Computed values

unsupported 6-cation-layer (001) slab cleaved from ferroelectric o-ZrO2 (Pca21), polar axis c, with 1 × (O added as a peroxide) on each face per 27 Å² cell, faces named by its polarization as cut by r2SCAN+rVV10 (remark: not checked against measurements; the film left that phase as it relaxed, and what it became depends on the search; rough, as the bare film leaves this phase) => oxygen adsorption energy E_ads per adatom in the peroxo configuration, with respect to the clean film and O2 (exothermic if negative) -0.192 eV
unsupported 8-cation-layer (101) slab cleaved from ferroelectric o-HfO2 (Pca21), polar axis c, at -3% biaxial strain, with 1 × (OH⁻ added on the positive face and H⁺ added on the negative face) per 34 Å² cell by one-shot HSE06 on r2SCAN+rVV10 orbitals and geometries (remark: not checked against measurements; rough, as the bare film leaves this phase) => ΔE per surface charge pair added by H2O uptake, vs. the bare slab (negative if favorable) -2.232 eV
unsupported 12-cation-layer (001) slab cleaved from ferroelectric o-Hf0.5Zr0.5O2 (Pca21), polar axis c, Hf and Zr in alternate planes, with 2 H2O taken up on each face and 1 × (H⁺ taken off on the positive face and H⁺ added on the negative face) per 26 Å² cell by r2SCAN+rVV10 (remark: not checked against measurements; rough, as the bare film leaves this phase) => H2O adsorption energy per cell relative to the bare film (negative = favorable) -7.557 eV